LC-ωPBE run on trivalent silicon defect (neighbors: 2 Ge + 1 O) near the interface of Si-lattice-matched strained Si0.75Ge0.25(001) with a HfO2-on-SiO2 dielectric, 0.4 Å into the Si0.75Ge0.25 from interface 4, the lower (001) face of Si0.75Ge0.25 against SiO2, total charge 0, reaction: Si• + HCl → Si-Cl + H (remark: one path at one site in one model; not checked against measurements) finished: reaction energy from separated reactants to separated products = 0.07 eV
LAK on r2SCAN geometries run on gallium zinc oxide (amorphous, 2 Ga per 1 Zn), O atom (bonded to 3 Ga; 3.51 Å from the defect) at an O vacancy holding one H (charge -1; as H on metal; the missing O was bonded to 3 Ga; nearest metals Ga at 1.7 Å, Ga at 1.8 Å, Ga at 2.2 Å, Zn at 2.9 Å and Ga at 3.1 Å) (remark: such values missed their lab check; a learned potential made the glass; metals trap two of the electrons) finished: quadrupole coupling C_Q of ¹⁷O = 5.51 MHz
r2SCAN run on indium zinc oxide (amorphous, 1 In per 2 Zn), In atom (bonded to 6 O; to 7 O without the defect; 2.45 Å from the defect) at interstitial H (charge +1; as a hydroxyl; nearest metals Zn at 2.3 Å, Zn at 2.4 Å, In at 2.5 Å, Zn at 2.5 Å and Zn at 2.6 Å) (remark: such values missed their lab check, which had only other elements; a learned potential made the glass) finished: quadrupole coupling C_Q of ¹¹⁵In = -141 MHz, field-gradient asymmetry η = 0.87
r2SCAN run on molybdenum silicide Mo3Si in Pm-3n, P at a vacancy trap on the Mo sublattice, P coordinated by 6 Mo and 3 Si (remark: rough, from a coarse k-mesh) finished: relaxation volume = -0.4 Å³
r2SCAN+rVV10 run on Si0.5Ge0.5(100) with OH bonded to each dimer's Si and H bonded to its Ge, alternating from side to side along the dimer row, band of the rock of CH3 bonded to Si (the highest in wavenumber of 3 such; 3 modes per cell) at the reacting site after the step O-H* + SiMe3(NMe2) → O-SiMe3* + HNMe2, 1.2 nm² supercell (remark: one random arrangement of the alloy; the product may have lower forms) finished: share of the named motion in the band = 72 %
LAK on r2SCAN geometries run on amorphous-phase Ga2O3, O atom (neighbours Ga at 1.84 Å (which has 5 O), Ga at 1.90 Å (3 O), Ga at 2.04 Å (5 O); 3.22 Å from the defect) at an O vacancy holding one H (charge 0; as H on metal; the missing O was bonded to 3 Ga; nearest metals Ga at 1.9 Å, Ga at 2.1 Å, Ga at 2.3 Å, Ga at 3.1 Å and Ga at 3.1 Å) (remark: not checked against measurements; a learned potential made the glass; this form is never the stable one in HSE06) finished: isotropic ¹⁷O hyperfine coupling = -137 MHz, principal ¹⁷O hyperfine value (smallest in size) = -125 MHz, principal ¹⁷O hyperfine value (middle in size) = -125 MHz, principal ¹⁷O hyperfine value (largest in size) = -162 MHz
LAK on r2SCAN geometries run on amorphous phase of In-Ga-Zn-O with 10:1:1 cation stoichiometry, O atom (bonded to 4 In; 3.42 Å from the defect) at interstitial H (charge +1; as a hydroxyl; nearest metals In at 2.6 Å, In at 2.6 Å, Zn at 2.7 Å, In at 2.8 Å and In at 3.3 Å) (remark: such values missed their lab check; a learned potential made the glass; the sign means little, as η is near 1) finished: quadrupole coupling C_Q of ¹⁷O = -2.24 MHz
PBEsol run on Cu in Fm-3m, Br adatom on the (111) surface, non-reconstructed (332) vicinal, 11.7 Å terraces separated by close-packed type-B steps with triangular microfacets, Br at the step in 2-fold coordination with edge Cu, Br–Br spacing 7.6 Å along the step (remark: not checked against measurements) finished: energy relative to its best terrace site = -0.22 eV
RPBE on r2SCAN geometries run on nickel silicide Ni3Si in Pm-3m, vacancy-mediated Ru diffusion, substituting for Ni, as a complex with a vacant Ni site (remark: not checked against measurements) finished: solute-vacancy binding energy (positive if they attract) = 0.14 eV
r2SCAN+rVV10 run on pristine α-Al2O3(0001), reaction AlCl3* + CH3CN(g) → AlCl3(CH3CN)* at a top Al atom (originally bonded to 3 O), surface unit cell of 1.37 nm² (remark: not checked against measurements; a state may be metastable) finished: reaction energy of the ligand's uptake = 1.42 eV
RPBE on rescaled r2SCAN geometries run on tantalum nitride TaN in P-6m2, interstitial S (S_i) diffusion, in its equilibrium configuration S kicks out a host N atom and occupies its site (remark: not checked against measurements; the small cell strains the interstitial, raising its energy; the small cell strains the saddle, raising its energy; a lower path may have been missed) finished: migration barrier for diffusion within the (001) plane (without zero-point energy) = 4.44 eV, migration barrier for diffusion within the (001) plane (with zero-point energy from r2SCAN) = 4.42 eV
r2SCAN run on additional O atom in a-W2C, in one cell, at the highest saddle of the easiest endless path, with nearby atoms W 1.95, W 1.99, W 2.07, W 2.38, W 2.47 Å away, without zero-point energy (remark: not checked against measurements; for H in metallic glasses such barriers are mostly above the measured ones; a learned potential made the glass) finished: activation energy of diffusion = 2.78 eV
r2SCAN+rVV10 run on 2-atom Pd cluster on the β-Si3N4(10-10) surface with NH2 and NH groups at 4.5 and 4.5 per nm², respectively, minimum-energy surface-parallel geometry finished: shortest Pd-Pd distance within the cluster = 2.68 Å, shortest distance to a surface N atom = 2.16 Å, net Bader charge on the cluster = -0.19 e, net Hirshfeld spin moment on the cluster = 0.0 μB, adhesion energy against the free cluster frozen in this shape (positive if bound) = 2.88 eV
rev-vdW-DF2 run on (101)-oriented alpha-cristobalite SiO2 with 4.9 Q3 Si-OH surface sites per nm², band of the O-H stretch of weakly hydrogen-bonded OH bonded to Si (the higher in wavenumber of 2 such; 2 modes per cell) at the reacting site before the step O-H* + Si(nPr)Cl3 → O-Si(nPr)Cl2* + HCl, 1.6 nm² supercell (remark: such values missed their lab check in r2SCAN+rVV10) finished: harmonic wavenumber (intensity-weighted mean) = 3622 cm-1
ωB97M-V//ωB97X-D3(BJ) run on MoO2Br2···GeH3 pre-reaction complex for gas-phase abstraction leading to MoO2Br + GeH3Br, 2S+1 = 2 (remark: not checked against measurements) finished: enthalpy at 298 K relative to the separated reactants = -7.1 kJ/mol
rev-vdW-DF2 run on solid Mg(C7H19Si2)2(C4H10O) (C7H19Si2 has SMILES C[Si](C)(C)[CH-][Si](C)(C)C, C4H10O has SMILES CCOCC), molecular crystal, space group C2221, 2 formula units per primitive cell finished: density = 1.034 g/cm³, shortest lattice constant = 9.588 Å, middle lattice constant = 16.533 Å, longest lattice constant = 16.914 Å
LAK on r2SCAN geometries run on amorphous Ga-Zn oxide (Ga:Zn = 1:1), O atom (bonded to 2 Ga and 1 Zn; 2.64 Å from the defect) at an O vacancy (charge +2; the missing O was bonded to 2 Ga and 1 Zn; nearest metals Ga at 1.7 Å, Ga at 2.0 Å, Zn at 2.3 Å, Ga at 2.6 Å and Ga at 2.7 Å) (remark: such values missed their lab check; a learned potential made the glass) finished: quadrupole coupling C_Q of ¹⁷O = 5.32 MHz
r2SCAN run on Be_W in a-W64B20N16, average over sites (remark: not checked against measurements; a learned potential made the glass) finished: substitution energy (against bulk Be and bulk W) = 0.51 eV
LAK on r2SCAN geometries run on amorphous In-Ga oxide (In:Ga = 3:1), O atom (neighbours In at 2.02 Å (which has 4 O), In at 2.12 Å (5 O), In at 2.13 Å (6 O); 3.0 Å from the defect) at an O vacancy holding one H (charge +1; as H on metal; the missing O was bonded to 3 In and 1 Ga; nearest metals In at 2.0 Å, In at 2.4 Å, Ga at 2.5 Å, In at 2.6 Å and In at 2.8 Å) (remark: such values missed their lab check; a learned potential made the glass; includes a lasting rearrangement of the glass) finished: quadrupole coupling C_Q of ¹⁷O = 2.83 MHz, field-gradient asymmetry η = 0.73
HSE06//r2SCAN+rVV10 run on 4H-SiC(000-1), with one H on each top C atom, after adsorbing 1.0 HF per nm², 0.98 nm² cell (remark: a rebuilt layer, which a real surface needn't reach; on the hexagonally stacked one of this polytype's two terraces; r2SCAN+rVV10 missed its lab check on level shifts) finished: highest occupied level of the slab's upper half (relative to vacuum) = -5.01 eV, lowest unoccupied level of the slab's upper half (relative to vacuum) = -1.52 eV
r2SCAN-D4/SMD//B3LYP-D4 run on aqueous Si-O scission with H3PO4 as the etching species (SiF3-OSiH3 cluster for SiO2), extra explicit waters: 4, etchant: 1 M, mechanism: associative (remark: this method missed its lab check; in ωB97M-V/SMD it lies below a neighboring minimum, so is no barrier from that side) finished: Gibbs energy of the third transition state relative to the separated reactants (H transfer, 25 °C) = 4.6 kJ/mol
rev-vdW-DF2 run on the reaction ScI3* + Si* → ScI2* + SiI* on Sc/Si-terminated ScSi(010) (axes c < a < b) (remark: this method missed its lab check; no saddle, and the path may rise further) finished: energy of the proposed path's top above the separately adsorbed reactants = 1.71 eV
HISS run on N on O's site near the interface of amorphous Al2O3 on amorphous InGa3Zn2O8, 1.1 Å into the amorphous InGa3Zn2O8 from interface 1, at a site bonded to 2 Ga + 1 In, Fermi level at the VBM of amorphous InGa3Zn2O8, against N2 molecules and O2 molecules (remark: one site in one model; includes a wider rearrangement of the stack; not converged with the cell's size; an unsure charge correction; not checked against measurements) finished: formation energy (charge +5) = -7.86 eV
r2SCAN run on Y3Al5O12 garnet, Cr substituting for Y finished: Bader charge of the Cr atom (defect charge +2) = 2.14 e, Bader charge of the Cr atom (defect charge +1) = 2.05 e, Bader charge of the Cr atom (defect charge 0) = 1.85 e, Bader charge of the Cr atom (defect charge -1) = 1.48 e